Simulation summary

With ωB97X-D3(BJ), we obtain for gaseous Cr(CO)5(NH3)⁻ (doublet, in loosely held pieces, anion of: amminepentacarbonylchromium) a Hirshfeld charge on the Cr atom of 0.14 e and a Hirshfeld spin population on the Cr atom of 0.29.